Computed values

Formula, Space group, Functional, Result
CaPb2GeS4, R-3m, DFT (r2SCAN), electron density-of-states effective mass 0.30 m0; smallest principal value of the conduction-band effective mass tensor 0.24 m0; electron effective mass in the heaviest direction 0.67 m0; vertical energy gap from the conduction band edge to the next band up 1.11 eV; hole density-of-states effective mass 0.25 m0; hole effective mass in the lightest direction 0.21 m0
cubic perovskite BaSiO3, Pm-3m, hybrid DFT (HSE06), atomic volume 10.8 Å^3/atom